Simulation summary

Crystal & Symmetry & Case & Functional & Result & lab value \\
\hline
Co$_{2}$Ni$_{2}$Cu & R3m, #160 & - & LDA & ΔE$_{f}$ 0.04 eV/atom & - \\
CsCl-type MnHg & Pm$\bar{3}$m, #221 & -1.5% biaxial strain in the (111) plane & PBE & calculated energy band gap 0.00 eV & unstrained MnHg (Pm-3m): band gap = 0 eV (metallic, no gap) \\